Simulation summary

crystal & space group & functional & remark & net magnetization [Bohr magnetons per atom] \\
\hline
Au2Si9O19 & Cmcm & HSE & - & 0.00 \\
V2O5 (divanadium pentoxide) & P-4m2 & r2SCAN+U & - & 0.00 \\
Th3Pd2Ge4 & C2/m & r²SCAN & - & 0.00 \\
LiRe2Al5 & P4/mmm & r²SCAN & - & 0.00 \\
Li2Ni3FeSc2O8 & C2 & r2SCAN+U & the magnetic order is undecided & 0.12 \\
LiPa3O8 & P-62c & r²SCAN & - & 0.00 \\
Sr2ZrSiO6 & Fm-3m & r²SCAN & - & 0.00 \\
Cd3As2S8 & P-4n2 & HSE06+D3 & - & 0.00 \\
La4Te3 & I-43d & r2SCAN+rVV10 & - & 0.00 \\
ScCo3B2 & P6/mmm & r²SCAN & - & 0.00 \\
CaVO3 & R-3c & GGA-PBEsol & - & 0.00 \\
Ni9Al4Si12 & F-43m & r²SCAN & - & 0.00 \\
CsRh6Al4Te2 & P4/mmm & r²SCAN & - & 0.00 \\
Sc2ZrN2 & Immm & r²SCAN & - & 0.00 \\
Zn4Sb5I & I-4 & r2SCAN+rVV10 & - & 0.00 \\
LiMgBeAl2PTe4 & P2_1 & r²SCAN & - & 0.00 \\
LiRuO3 & C2/m & r²SCAN & - & 0.00 \\
PbCu2HgTe4 & I-42m & r2SCAN+rVV10 & - & 0.00 \\
Ba4Tb8Rh14Ir9 & P2/m & r²SCAN & 4f moments left out & 0.00 \\
ScCoGa4Ge & P4/mmm & r²SCAN & - & 0.00 \\
Pd4Cu5 & I4/mmm & r²SCAN & - & 0.00 \\
CrNb10VAsTe15 & Pm & r²SCAN & the magnetic order is undecided & 0.00 \\
RbKCuVSe4 & F222 & r2SCAN+rVV10 & - & 0.00 \\
Y5Ni2Sb & I4/mcm & r²SCAN & - & 0.00 \\
Cu3O4 & P-1 & r²SCAN & the magnetic order is undecided & 0.14 \\
TaGaSb & P4/nmm & r²SCAN & - & 0.00 \\
Ti2CoBeAl2 & Cmcm & r²SCAN & - & 0.31 \\
ZrAs (zirconium monoarsenide) & R3m & GGA-PBEsol & - & 0.00 \\
HfTaO3N & P2_1/c & r²SCAN & - & 0.00 \\
Li4Pt21Cu14 & C2/m & r²SCAN & - & 0.00 \\
Gd3Si6N11 & P4bm & r²SCAN & the magnetic order is undecided & 0.35 \\
YHfN2 & R-3m & r²SCAN & - & 0.00 \\